{"formula": "Li2TaSbO6", "sg": "#146", "case": "121Sb Mössbauer spectrum", "xc": "r²SCAN", "chemical isomer shift of antimony with respect to InSb [mm/s]": 8.74, "eQV_zz(Sb) [mm/s]": 0.04, "EFG tensor eigenvalue V_zz for Sb [×10²¹ V/m²]": -0.096, "electric field gradient asymmetry η at the antimony nucleus": 0.00}